DFT results

Task: estimate the HSE06 result for La$_2$RuCu$_3$ [R$\bar{3}$m, no. 166].
Answer: calculated energy gap 0.0 eV

Task: estimate the PBEsol result for ScAgO$_2$ [P6$_3$/mmc, no. 194] (+0.5% equibiaxial strain in (0001)).
Answer: min. optical phonon freq. at Γ (imag. as negative) 38.02 cm-1, average κ$_L$ at room temperature 19.36 W/m·K, basal-plane (⊥ c) lattice thermal conductivity at room temperature 15.82 W/m·K, phonon thermal conductivity along the c-axis at room temperature 26.45 W/m·K and mean phonon thermal conductivity κ$_{ph}$ at room temperature, excluding phonon-isotope scattering 19.44 W/m·K

Task: estimate the HSE06 result for Ag$_{10}$InSn [C2/m, no. 12] (+1.5% equibiaxial strain in (001)).
Answer: average volume per atom 19 A^3/atom

Q: What does r2SCAN give for CuPt-ordered In$_{0.5}$Al$_{0.5}$P (-3% equibiaxial strain in (0001)) (remark: without LO-TO splitting)?
A: The maximum zone-center phonon frequency (no LO-TO splitting) is 435 cm-1.

Task: estimate the PET-MAD-S 1.6 (machine-learned potential) result for Sr$_3$As$_2$ (strontium arsenide) [P$\bar{3}$m1, no. 164] (remark: doubtful: it relaxed to a cell whose proportions differ from the given one's by over 8%).
Answer: maximum phonon frequency at Γ (simulation cell) 171.3 cm-1

Task: estimate the PBEsol result for Sr$_2$Zn$_3$Al [Cm, no. 8].
Answer: formation energy -0.2 eV/atom

Task: estimate the HSE06 result for ScRuNiAl [F$\bar{4}$3m, no. 216].
Answer: DOS within ~0.2 eV of E$_F$ 0.135 states/eV per atom, modulus of rigidity (Hill average) 99.04 GPa, aggregate Young's modulus Y (VRH) 247.6 GPa, C11 303.8 GPa, C12 95.97 GPa and C44 95.92 GPa

Q: What does rVV10 give for ZrSnSe3Te [P3m1]?
A: The DOS within ~0.2 eV of E$_F$ is 0.283 states/eV per atom, the modulus of rigidity (Hill average) is 12.86 GPa, the aggregate Young's modulus Y (VRH) is 33.91 GPa, the C11 is 78.47 GPa, the C12 is 27.97 GPa and the C13 is 13.62 GPa.

Task: estimate the PBEsol+SOC result for Fe$_3$Co$_2$Ni [P2/m, no. 10].
Answer: DOS within ~0.4 eV of E$_F$ 0.993 states/eV per atom, largest local magnetic moment (spin contribution) 2.644 μB and maximum absolute local orbital moment 0.065 μB

Q: What does HSE06 give for CdAlAsSe [R3m]?
A: The calculated energy gap is 2.0 eV.

Q: What does HSE06 give for GaAl$_2$PAs$_2$ [I$\bar{4}$m2, no. 119]?
A: The calculated minimum vertical band gap is 2.244 eV.

Task: estimate the r2SCAN result for trigonal barium disilicide (uniaxially strained by -1.6% along [11$\bar{2}$0]).
Answer: DOS within ~0.2 eV of E$_F$ 0.284 states/eV per atom, ⟨v$_F$⟩ 5.730 10⁵ m/s, direction-averaged Drude plasma frequency 3.374 eV, orientation-averaged ρλ product 28.83 10⁻¹⁶ Ω m², E$_{strain}$ 1.850 meV atom⁻¹ and longitudinal stress in uniaxial tension (+) or compression (−) -1.565 GPa

Q: What does r2SCAN give for Zr3AgAu5Al3 [Imm2]?
A: The formation energy is -0.5 eV/atom.

Q: What does r2SCAN give for Y$_2$GaSb$_4$ [P$\bar{4}$m2, no. 115] (remark: doubtful)?
A: The intrinsic resistivity at 300 K is 36 μΩ cm.

Q: What does r2SCAN give for YZr$_2$N$_3$ [I4/mmm, no. 139] (-1% equibiaxial strain in (001))?
A: The ε$_⊥$ (normal to the (001) plane) is 0.463 %.

Q: What does r2SCAN give for PbN3Cl [P21/m] (+1.6% uniaxial strain along [001]) (remark: without LO-TO splitting)?
A: The maximum zone-center phonon frequency (no LO-TO splitting) is 2097 cm-1.